First-principles data

an O vacancy near the interface of amorphous Al2O3 on amorphous InGaZn4O7, 3.0 Å into the amorphous Al2O3 from interface 1, at a site bonded to 3 Al | r2SCAN (remark: one site in one model; shallow levels aren't counted; the defect moves or rebonds away from this site; a lower structure may be missing) | most stable charge state over the full EF range of the a-InGaZn₄O₇ bandgap 2 e